Simulation summary

| Formula | Symmetry | System | Functional | Remark | Surface formation energy [J/m^2] | experiment |
|---|---|---|---|---|---|---|
| RaTaO2N | P4/mmm | (211) surface | r2SCAN+rVV10 | - | 1.19 | - |
| triclinic Nd₄PdO₇ | P-1 | (1-20)-oriented surface | r²SCAN | - | 1.03 | - |
| rhombohedral MnNi₄Zn₃ | R-3m | (01-18)-oriented surface | r²SCAN | - | 1.79 | - |
| Sc6Co2Al | Immm | (110) surface | r²SCAN | - | 1.39 | - |
| cubic ordered Cd₀.₈₇₅Zn₀.₁₂₅Te | F-43m | (100)-oriented surface | r2SCAN+rVV10 | - | 0.45 | - |
| cubic Mg | P4₁32 | (310)-oriented surface | r2SCAN+rVV10 | - | 0.80 | Mg (P63/mmc): mean surface energy = 0.79 J/m² |
| orthorhombic SrGa₂Te₄ | Cccm | (023)-oriented surface | r²SCAN | may be polar | 0.32 | - |
| cubic Fe₃Ir | Fm-3m | (331)-oriented surface | r²SCAN | - | 2.62 | - |
| tetragonal ordered Rb₀.₂₅K₀.₇₅Li₃SiO₄ | I4/m | (100)-oriented surface | r²SCAN | - | 0.83 | - |
| trigonal ordered MoTe₁.₅Se₀.₅ | P3m1 | (0001)-oriented surface | r2SCAN+rVV10 | - | 0.20 | - |
| Ba2CdSe3 | Pnma | (102) surface | r2SCAN+rVV10 | - | 0.69 | - |
| orthorhombic Tl₂TiO₃ | Pnma | (101)-oriented surface | r²SCAN | - | 0.21 | - |
| ZrW2 | Fd-3m | (100) surface | r²SCAN | - | 3.34 | - |
| ZrSnTe4 | Cmc21 | (021) surface | r2SCAN+rVV10 | - | 0.27 | - |
| MgZn2Te3 | Cc | (13-3) surface | r²SCAN | - | 0.33 | - |
| orthorhombic Cu₂HgSnTe₂S₂ | Fmm2 | (111)-oriented surface | r2SCAN+rVV10 | - | 0.42 | - |
| tetragonal Rh₄Be₃Si | I4/mmm | (116)-oriented surface | r²SCAN | - | 2.60 | - |
| trigonal SrMgO₂ | P3₁21 | (10-10)-oriented surface | r²SCAN | - | 1.27 | - |
| tetragonal NaSmO₂ | I4₁/amd | (100)-oriented surface | r²SCAN | - | 0.79 | - |
| orthorhombic Y₄AgS₂ | Cmcm | (011)-oriented surface | r²SCAN | - | 1.02 | - |
| olivine-type Mg₂SiSe₄ | - | (100)-oriented surface | r²SCAN | - | 0.33 | - |
| orthorhombic TaB | Cmcm | (010)-oriented surface | r2SCAN+rVV10 | - | 3.74 | - |
| CaCr4C4 | I4/m | (310) surface | r2SCAN+rVV10 | - | 2.21 | - |
| monoclinic P₄O₇ | P2₁/c | (021)-oriented surface | r2SCAN+rVV10 | - | 0.17 | - |